DFT results

With r2SCAN+rVV10, we obtain for C8H16Ag2N8Pt (P-1, No. 2) a hole effective mass along [100] of 0.23 m₀ and a hole effective mass at 3° from the normal to the ac plane of 20 m₀.
Calculations on ScHfSi2 (Amm2) with DFT (r2SCAN) yield a plasma frequency of 3.52 eV, a root-mean-square Fermi velocity of 4.75 ×10⁵ m/s, a resistivity–mean free path product (ρλ) of 19.2 ×10⁻¹⁶ Ω m², a minimum plasma frequency of 2.73 eV, a plasma frequency along the direction where it is highest of 4.59 eV and a ρλ product along the best axis of 11.3 ×10⁻¹⁶ Ω m².
Calculations on Ca2CrZrO6 (P21/c, No. 14) with r2SCAN+U yield an E_f of -3.1 eV per atom.
Calculations on La2InSi2 (P4/mbm) with DFT (r2SCAN) yield a spectral position of the reflectivity minimum of 450 nm and a dip reflectance of 48 %.